When CdCs2Se4Sn (space group C2/c, No. 15) (temperature: 300) is calculated with r2SCAN+rVV10, the c-axis κ_lat at 300 K from first-principles Boltzmann transport (r²SCAN) is 0.23 W/(m·K).

We ran r2SCAN on Au4CsGa4 (space group I4/m, No. 87) and found that its K0 is 68 GPa.

When HgSe2 (space group P3121) is calculated with r2SCAN+rVV10, the calculated band gap is 1.20 eV.

We ran HSE06 on Bi6Cl4O6Te (space group I4/mmm, No. 139) and found that its calculated minimum direct band gap is 1.98 eV, its mass density is 8.01 g cm⁻³ and its ΔE vs. competing phases is 19 meV atom⁻¹.